DFT results

SiH₂CH₃ on Ni/Si-terminated NiSi(111) with preadsorbed acac (1.9 nm⁻²), 1.54 nm² cell, acac: acetylacetonate by RPBE//rev-vdW-DF2 (remark: the same calculation in rev-vdW-DF2 missed its lab check on clean surfaces) -> formation energy (against CH4(g), SiH4(g) and H2(g)) 0.27 eV
HCOO on acac-precovered Rh(211) (1.7 acac/nm²), 1.78 nm² cell, acac: acetylacetonate by r2SCAN+rVV10//rev-vdW-DF2 (remark: the same calculation in rev-vdW-DF2 missed its lab check on clean surfaces; the slab's lower magnetic state isn't used) -> formation energy (against H2O(g), CH4(g) and H2(g)) 0.78 eV
NH₂NH on acac-precovered Ir(211) (1.6 acac/nm²), 1.82 nm² cell, acac: acetylacetonate by rev-vdW-DF2 (remark: this method missed its lab check on clean surfaces; the layer rearranges into a higher form than its reference, and a lower one may exist; the layer has a lower arrangement that the search missed; the search may have missed a lower arrangement of the layer) -> formation energy (against NH3(g) and H2(g)) 0.20 eV
CH3CH2O adsorbed on Mo(110) precovered with 3.6 PF3 per nm², 1.12 nm² cell by optB88-vdW//rev-vdW-DF2 (remark: the same calculation in rev-vdW-DF2 missed its lab check on clean surfaces) -> formation energy (against CH4(g), H2O(g) and H2(g)) -0.44 eV, change in adsorption energy from the clean surface (positive if weaker) -0.18 eV
CH₃CCH₂ on Al/Cu-terminated θ-CuAl₂(101) by RPBE//rev-vdW-DF2 (remark: the same calculation in rev-vdW-DF2 missed its lab check) -> formation energy (against CH4(g) and H2(g)) 3.44 eV
AlCp adsorbed on Al/Cu-terminated η2-CuAl(001) (axes b < c < a) by rev-vdW-DF2 (remark: this method missed its lab check) -> formation energy (against AlCp(g)) -1.30 eV, formation energy (against Al(s), CH4(g) and H2(g)) 5.43 eV